Simulation summary

Q: What does r²SCAN+rVV10 give for Ag2Bi2O3 [No. 139]?
A: The volume per atom is 18.1 Å3/atom.

Task: estimate the r²SCAN result for Sc2WN4 [No. 42].
Answer: net spin moment 0.00 μB per atom